DFT results

Within r²SCAN ΔSCF on r²SCAN+rVV10 geometries, an S atom (in F4S; bonded to 4 F) of reacted SF6 (split into F4S (on La) and 2 × F (on La)) on clean (0001) surface of hexagonal La2O3 (surface concentration Γ = 0.83 nm⁻²) (remark: its lab check passed, but had no case like this; other products may be lower; a little less sure, as it converged slowly; functionals disagree widely) is found to have a core-level S 2p3/2 binding energy (from the vacuum level of the adsorbate-free surface, calibrated to one measured line) of 174.54 eV.
Within r²SCAN+rVV10, antipolar orthorhombic (Pbca) ZrO2 with N on 1.56% of the anion sites and Cl on 1.56% of the anion sites (Zr32O62NCl supercell, zero stress) is found to have a volume per cation site of 34.00 Å³.
Within PBEsol on r²SCAN geometries, Sb solute in titanium disilicide [Cmcm] (chemical potentials bounded by the elemental phases or spontaneous vacancy formation, competing compounds not considered) (remark: not checked against measurements) is found to have an equilibrium activation energy of diffusion as an interstitial, from its most stable site (Ti-rich) of 7.88 eV and an equilibrium activation energy of diffusion as an interstitial, from its most stable site (Si-rich) of 6.87 eV.
gaseous RhH(PH2)Cl(CO) was studied in ωB97X-D3(BJ), where its dipole moment equals 3.31 D.
one Sc atom on a substrate-free 1T-HfS2 single layer with an isolated S vacancy in the upper atomic plane of S was studied in RPBE on r²SCAN+rVV10 geometries (remark: the same calculation in r2SCAN+rVV10 missed its lab check; a site away from the opening is lower), where its binding energy (at its deepest site, against the free atom, positive if bound) equals 3.70 eV and its energy relative to an adatom on the pristine sheet (at its deepest site) equals 0.11 eV.
Within B3LYP-D4/C-PCM, the first intermediate in the aqueous cleavage of the Hf-N bond of HfF3-NH2 (a cluster model of the oxidised surface of a nitride of Hf) by HF2⁻ (3 further explicit waters, etchant at 1 mol/L, a path on which the metal first binds the new group; at this point: with the bond whole and a new group other than water on the metal) is found to have a Hf-N distance (bond to the leaving group) of 2.365 Å, a Hf-O distance (new bond) of 2.156 Å and an angle between the new bond and the bond to the leaving group of 85 degrees.
Within r2SCAN, an O atom (bonded to 2 In and 2 Zn; 3.24 Å from the defect) at an O vacancy (charge +2; the missing O was bonded to 3 In; nearest metals In at 2.1 Å, In at 2.3 Å, In at 2.4 Å, In at 3.0 Å and In at 3.2 Å) in amorphous In-Ga-Zn-O (In:Ga:Zn = 5:1:6) (remark: such values missed their lab check; a learned potential made the glass) is found to have a quadrupole coupling C_Q of ¹⁷O of -2.05 MHz and a field-gradient asymmetry η of 0.77.
Within RPBE, Cl diffusion along the [1-210] symmetric tilt boundary with a (10-11) boundary plane in hcp Ru (remark: the same calculation in r2SCAN missed its lab check) is found to have a segregation energy from its most stable site in bulk Ru (negative if bound) of -0.61 eV.